PBEsol gives Mn_Al at the Σ5 (210)[001] STGB in L1₂ Al3Sc (areal solute density 1/1.12 nm⁻²) (remark: not checked against measurements) a Rice-Wang change in the work of separation per solute atom (negative if embrittling) (solute left where the cleavage finds it) of 1.51 eV.